At the r2SCAN meta-GGA level, NbN (P-6m2) shows an enthalpy of formation of -1.3 eV atom⁻¹. When NbN (phase not stated) is measured, the formation enthalpy is -56.2 kcal/mol (298 K).
According to r2SCAN+rVV10 with HSE06 band edges, fluorite CaF2(110) on a tetragonal CuGaS2(110) substrate has a valence-band edge of CaF2 above that of CuGaS2 of -4.82 eV and a conduction-band edge of CaF2 above that of CuGaS2 of 2.49 eV.